First-principles data

Sr2TeI2 (P-3m1), Se substituting for Te, 1 in 7 by DFT (r2SCAN) (remark: doubtful: it includes the strain energy of another functional's geometry) -> substitution energy -0.51 eV
CaMgSn (No. 129) by DFT (r2SCAN) -> lattice constant a 4.625 Å, lattice constant c 7.706 Å
Sc2RhGa3 (No. 194), (10-10) face, 4.5 Å thick by PET-OMat-S (machine-learned potential) -> surface energy 1.13 J/m²
Sr2AlO4 (No. 139), (001) face, 18.7 Å thick by HISS -> work function 5.13 eV
HgZn2S2Te (Imm2) by hybrid DFT (HSE06) -> formation energy -0.62 eV per atom
La5SnGe2 (No. 69), neutral vacancy on the Ge sublattice (V_Ge), relative to the pure elements, supercell of 32 atoms by DFT (r2SCAN) -> formation energy 2.81 eV
V2W (P63/mmc), neutral V vacancy (site 1 of 2), 36-atom cell by DFT (r2SCAN) -> mean outward shift of the defect site's first shell of neighbours -0.172 Å, largest shift of a host atom 0.184 Å
La2PdGe2 (No. 12), (010) face, 4.4 Å thick by DFT (PBEsol) -> surface energy 1.17 J/m²
Sn3Ge3Si (No. 44), neutral vacancy on the Sn sublattice (V_Sn) (site 2 of 6), relative to the pure elements, supercell of 28 atoms by DFT (r2SCAN) (remark: doubtful: a label or description may not fit the structure that was computed) -> formation energy 2.07 eV
LiNbO3-type MgTiO3 (R3c), (11-20) surface, 10.1 Å film by MACE-MPA-0+D3(BJ) (machine-learned potential) -> surface energy 1.69 J/m²
Sr2SiCN4 (C2/m), B substituting for Si, 1 in 4 by PBEsol+D3 -> net spin moment of the cell 1 μB, largest spin moment on one atom 0.363 μB
BaLa2ZnS5 (No. 140), Ca-for-La substitution (Ca_La), 1 of 8 replaced by DFT (r2SCAN) -> calculated widest gap near the Fermi level 2.032 eV, calculated gap between filled and empty levels 0.000 eV
InGa2AlSe6 (No. 15), (110) face, 8.4 Å thick by HSE12 -> calculated smallest direct gap 2.574 eV
ScAu2AgGa2 (No. 164) by r2SCAN+SOC -> density of states within about 0.2 eV of the Fermi level 0.447 states/eV per atom
TaVSi2As2 (P4mm) by SCAN+rVV10 -> density of states within about 0.4 eV of the Fermi level 0.239 states/eV per atom
Ti2Sn (No. 139), (001) face, 13.5 Å thick by vdW-DF2 (remark: doubtful: it includes the strain energy of another functional's geometry) -> surface energy 2.56 J/m²